Simulation summary

r²SCAN gives trigonal ThCu₂P₂ (thorium copper phosphide) in P3̄m1 a density of 7.75 g/cm³, an energy above competing phases of 26 meV/atom and a cohesive energy of 4.98 eV/atom. PBE gives a (101) slab of monoclinic K₃Cu₄Se₄ (potassium copper selenide) in P2/m (a different cut) a surface energy of 0.39 J/m².